Simulation summary

La8Ge5Sb (I-4), neutral La vacancy (3-fold site), 28-atom cell by rev-vdW-DF2 (remark: doubtful) -> DOS near EF (about ±0.4 eV) 0.637 states/eV per atom
Mg5Ca2As3N2 (I4/mmm, No. 139), silicon-on-arsenic substitution (12-fold site), 1 out of 12 by WC -> DOS near EF (about ±0.4 eV) 0.398 states/eV per atom